YIn8 (I4/mmm) | r²SCAN | lightness in the CIE L*a*b* color space 94 | CIELAB a* (+ red, − green) -1 | CIELAB b* 1 | chroma C* 1
Pt2Pd4B (Fddd, orthorhombic) | r²SCAN | lightness in the CIE L*a*b* color space 83 | CIELAB a* (+ red, − green) 0.00 | CIELAB b* 5 | chroma C* 5
Ga5Cu12Dy2 (R-3m, rhombohedral) | r²SCAN | lightness in the CIE L*a*b* color space 81 | CIELAB a* (+ red, − green) 3 | CIELAB b* 7 | chroma C* 8
Mg3Ga3Sn (Cmmm) | r²SCAN | lightness in the CIE L*a*b* color space 90 | CIELAB a* (+ red, − green) 1 | CIELAB b* 9 | chroma C* 9
Au11BaSi (C2/m, monoclinic) | r²SCAN | lightness in the CIE L*a*b* color space 83 | CIELAB a* (+ red, − green) 2 | CIELAB b* 12 | chroma C* 12
Ga6Rh5 (Immm, orthorhombic) | r²SCAN | lightness in the CIE L*a*b* color space 76 | CIELAB a* (+ red, − green) 6 | CIELAB b* 5 | chroma C* 8
Ga3Zn2Ag7 (P2/m, monoclinic) | r²SCAN | lightness in the CIE L*a*b* color space 91 | CIELAB a* (+ red, − green) 1 | CIELAB b* 3 | chroma C* 3
Ag2NaCl4 (Imma, orthorhombic) | r2SCAN+rVV10 | lightness in the CIE L*a*b* color space 27 | CIELAB a* (+ red, − green) 3 | CIELAB b* -1 | chroma C* 3
GaAgY (C2/m, monoclinic) | r²SCAN | lightness in the CIE L*a*b* color space 75 | CIELAB a* (+ red, − green) 1 | CIELAB b* 8 | chroma C* 8
Y6GeAs3S2 (C2/m) | r²SCAN | lightness in the CIE L*a*b* color space 62 | CIELAB a* (+ red, − green) 0.00 | CIELAB b* -2 | chroma C* 2
PtLa5Sb2 (Pbam, orthorhombic) | r2SCAN+rVV10 | lightness in the CIE L*a*b* color space 70 | CIELAB a* (+ red, − green) 3 | CIELAB b* 6 | chroma C* 7
ZrMg12Sc3 (P4/mmm, tetragonal) | r²SCAN | lightness in the CIE L*a*b* color space 79 | CIELAB a* (+ red, − green) 2 | CIELAB b* 0.00 | chroma C* 2
In2ZnPd3Zr3 (Amm2, orthorhombic) | r²SCAN | lightness in the CIE L*a*b* color space 80 | CIELAB a* (+ red, − green) -1 | CIELAB b* 5 | chroma C* 5
CdHo (Pm-3m, cubic) | r²SCAN | lightness in the CIE L*a*b* color space 75 | CIELAB a* (+ red, − green) 2 | CIELAB b* 1 | chroma C* 2
Co4YSi (P-6m2, hexagonal) | r²SCAN | lightness in the CIE L*a*b* color space 83 | CIELAB a* (+ red, − green) 1 | CIELAB b* 7 | chroma C* 7
ZrP2 (I4/mcm, tetragonal) | r²SCAN | lightness in the CIE L*a*b* color space 72 | CIELAB a* (+ red, − green) -1 | CIELAB b* -3 | chroma C* 4
SrRu2Al10 (Cmcm) | r²SCAN | lightness in the CIE L*a*b* color space 81 | CIELAB a* (+ red, − green) -1 | CIELAB b* -1 | chroma C* 1
Ni3Lu2Si5 (Ibam, orthorhombic) | r²SCAN | lightness in the CIE L*a*b* color space 75 | CIELAB a* (+ red, − green) 1 | CIELAB b* 0.00 | chroma C* 1
BeLa2Sb4 (P-4m2, tetragonal) | r2SCAN+rVV10 | lightness in the CIE L*a*b* color space 71 | CIELAB a* (+ red, − green) 2 | CIELAB b* 1 | chroma C* 2
Ni3Sb2Te2 (C2/m, monoclinic) | r²SCAN | lightness in the CIE L*a*b* color space 81 | CIELAB a* (+ red, − green) 2 | CIELAB b* 7 | chroma C* 7
AlCuPtPd (F-43m, cubic) | r²SCAN | lightness in the CIE L*a*b* color space 80 | CIELAB a* (+ red, − green) 0.00 | CIELAB b* 10 | chroma C* 10
ZrPd2Te3 (P21/m, monoclinic) | r2SCAN+rVV10 | lightness in the CIE L*a*b* color space 66 | CIELAB a* (+ red, − green) -3 | CIELAB b* -6 | chroma C* 7
InZn8Au6 (R-3, rhombohedral) | r²SCAN | lightness in the CIE L*a*b* color space 84 | CIELAB a* (+ red, − green) 5 | CIELAB b* 2 | chroma C* 5
Sc6PTe3S2 (C2/m, monoclinic) | r²SCAN | lightness in the CIE L*a*b* color space 66 | CIELAB a* (+ red, − green) 4 | CIELAB b* 14 | chroma C* 15
Ru2Zn3 (P4132) | r²SCAN | lightness in the CIE L*a*b* color space 80 | CIELAB a* (+ red, − green) 1 | CIELAB b* -2 | chroma C* 2
RhBa2As (Amm2, orthorhombic) | r2SCAN+rVV10 | lightness in the CIE L*a*b* color space 73 | CIELAB a* (+ red, − green) -3 | CIELAB b* 4 | chroma C* 5
Rh6ZrHf (P4/mmm, tetragonal) | r²SCAN | lightness in the CIE L*a*b* color space 76 | CIELAB a* (+ red, − green) 19 | CIELAB b* -4 | chroma C* 19
Zn3CuIr2 (Cmmm, orthorhombic) | r²SCAN | lightness in the CIE L*a*b* color space 79 | CIELAB a* (+ red, − green) 0.00 | CIELAB b* 4 | chroma C* 4
Nb3Ta2C4 (C2/m, monoclinic) | r²SCAN | lightness in the CIE L*a*b* color space 77 | CIELAB a* (+ red, − green) 2 | CIELAB b* 3 | chroma C* 3
Au4Ga2Sn5 (C2/m) | r²SCAN | lightness in the CIE L*a*b* color space 92 | CIELAB a* (+ red, − green) 1 | CIELAB b* 1 | chroma C* 1
YAgAuZn (F-43m) | r²SCAN | lightness in the CIE L*a*b* color space 84 | CIELAB a* (+ red, − green) -1 | CIELAB b* 32 | chroma C* 32
AlScLa (P4/nmm, tetragonal) | r²SCAN | lightness in the CIE L*a*b* color space 80 | CIELAB a* (+ red, − green) 0.00 | CIELAB b* 3 | chroma C* 4